Within rVV10, monoclinic TlCl2Br (Cm) is found to have an average volume per atom of 30.1 Å³ per atom.